LaAlF6 (R-3) by r²SCAN+rVV10 => enthalpy of formation -4.20 eV/atom
ZrCu$_{2}$Cs$_{2}$Te$_{4}$ (C222) by DFT-r2SCAN => enthalpy of formation -0.92 eV/atom
Pd$_{2}$YSr (Pmmn) by DFT (LDA) => enthalpy of formation -0.74 eV/atom
Y3InO6 (Ia-3) by DFT-r2SCAN => enthalpy of formation -3.34 eV/atom
HfSiAs (Pnma) by DFT-r2SCAN => enthalpy of formation -0.71 eV/atom
V$_{2}$AlNa$_{2}$KO$_{8}$ (P$\bar{3}$m1) by DFT-r2SCAN => enthalpy of formation -2.63 eV/atom
NaC$_{6}$ (R$\bar{3}$m) by r²SCAN+rVV10 => enthalpy of formation 0.02 eV/atom
CsCl-type BeCo, spin-restricted by DFT-PBE => enthalpy of formation -0.29 eV/atom
PtRh$_{2}$RuV$_{4}$ (Pm) by DFT-r2SCAN => enthalpy of formation -0.44 eV/atom
Ir$_{2}$PaK (Fm$\bar{3}$m) by DFT-r2SCAN => enthalpy of formation 0.13 eV/atom
Tl2Ti2O7 (Fd-3m) by DFT-r2SCAN => enthalpy of formation -2.09 eV/atom
W$_{2}$CO$_{2}$ (P3m1) by DFT-r2SCAN => enthalpy of formation -1.27 eV/atom
ThNF (R$\bar{3}$m) by r²SCAN+rVV10 => enthalpy of formation -3.14 eV/atom
TiSr$_{2}$BaO$_{5}$ (P4/mmm) by DFT-r2SCAN => enthalpy of formation -3.20 eV/atom
TlMn$_{3}$C (Pm$\bar{3}$m) by DFT-r2SCAN => enthalpy of formation 0.02 eV/atom
CsInSiF6 (F-43m) by DFT-r2SCAN => enthalpy of formation -3.08 eV/atom
PrNiGe (I41md) by DFT-PBEsol => enthalpy of formation -0.72 eV/atom
SmIr3B2 (No. 191) by DFT-r2SCAN => enthalpy of formation -0.74 eV/atom
Al$_{3}$Ga$_{2}$Ge$_{3}$Te$_{4}$ (P$\bar{3}$m1) by r²SCAN+rVV10 => enthalpy of formation -0.28 eV/atom
Lu2HgS4 (Fd-3m) by r²SCAN+rVV10 => enthalpy of formation -1.74 eV/atom
RaNi12B6 (Cmc21) by DFT-r2SCAN => enthalpy of formation -0.28 eV/atom
NaBOTe (Cmc2$_{1}$) by r²SCAN+rVV10 => enthalpy of formation -1.34 eV/atom
AgCu$_{2}$Mg (Pmmn) by DFT-PBEsol => enthalpy of formation -0.05 eV/atom
monoclinic TcO$_{2}$, spin-restricted by DFT-r2SCAN => enthalpy of formation -1.63 eV/atom [observed: TcO2 (P21/c): formation enthalpy = -103.4 kcal/mol, or -1.495 eV/atom (298 K)]